Simulation summary

Calculations on the band of the antisymmetric Mo-Cl stretch of Cl bonded to Mo (the lower in wavenumber of 2 such; one mode per cell) at the reacting site after the step O-MoCl4* + SiH4 → O-MoHCl3* + SiH3Cl (earlier: MoCl5 binds at O-H and loses Cl as HCl) on α-cristobalite SiO2(101) surface with 4.9 single silanol groups per nm² (cell covering 1.6 square nanometres) with rev-vdW-DF2 (remark: such values missed their lab check in r2SCAN+rVV10; the product may have lower forms; less sure, as it couples to atoms that were held) yield a harmonic wavenumber of 325 cm-1.